{"formula": "GaPtSr(11-20) surface", "sg": "P-6m2, no. 187", "case": "8.6-Å-thick slab", "xc": "DFT (r2SCAN)", "remark": "doubtful", "work function [eV]": 3.3}
{"formula": "cubic perovskite FeSrO₃", "sg": "Pm-3m, no. 221", "xc": "DFT (r2SCAN)", "density of states within about 0.4 eV of the Fermi energy [states/eV per atom]": 0.165, "spin polarization near the Fermi level [%]": 11.22, "largest on-site spin moment [μB]": 3.291, "experiment": "ordered moment 2.7 μB (cubic perovskite, for Fe, 77 K, stoichiometric, helical order)"}
{"formula": "ScNa₂KBr₆", "sg": "R3, no. 146", "xc": "HISS", "calculated maximum gap around the Fermi energy [eV]": 5.501, "calculated energy separation between the highest filled and lowest empty states [eV]": 5.501}
{"formula": "WCs₂Br₆(111) surface", "sg": "Fm-3m, no. 225", "case": "18.3-Å-thick slab", "xc": "DFT (r2SCAN)", "density of states within about 0.2 eV of the Fermi energy [states/eV per atom]": 1.432}
{"formula": "In₂YRbCl₆", "sg": "R3, no. 146", "xc": "hybrid DFT (HSE06)", "calculated maximum gap around the Fermi energy [eV]": 4.312, "calculated energy separation between the highest filled and lowest empty states [eV]": 4.312}
{"formula": "Ga₂Mo₂Hf", "sg": "P4/mbm, no. 127", "xc": "hybrid DFT (HSE06)", "calculated bandgap [eV]": 0.0}
{"formula": "Fe₃Y₂Si(10-10) surface", "sg": "P6₃/mmc, no. 194", "case": "8.8-Å-thick slab", "xc": "DFT (r2SCAN)", "calculated bandgap [eV]": 0.0}
{"formula": "InCoTiHf", "sg": "P4mm, no. 99", "xc": "PET-OMat-S (machine-learned potential)", "bulk modulus K [GPa]": 114}
{"formula": "Al₂MoTi₃(10-10) surface", "sg": "P-3m1, no. 164", "case": "15.4-Å-thick slab", "xc": "DFT (LDA)", "density of states within about 0.2 eV of the Fermi energy [states/eV per atom]": 0.712}
{"formula": "Al₂Zn₂Au₅(001) surface", "sg": "C2/m, no. 12", "case": "5.2-Å-thick slab", "xc": "hybrid DFT (HSE06)", "calculated bandgap [eV]": 0.0}
{"formula": "MoBaO₄", "sg": "C2/c, no. 15", "case": "Ir on the Mo site, 1 in every 4 substituted", "xc": "DFT (LDA)", "total spin magnetic moment of the cell [μB]": 1, "largest on-site spin moment [μB]": 0.447}
{"formula": "VY₂AsO₈", "sg": "I-4m2, no. 119", "xc": "hybrid DFT (HSE06)", "single-crystal elastic constant C44 [GPa]": 57.86, "νH": 0.319, "longitudinal wave velocity of the polycrystalline aggregate [km s⁻¹]": 6.855, "isotropic aggregate VS [km s⁻¹]": 3.537, "θD from elastic constants [K]": 499.1}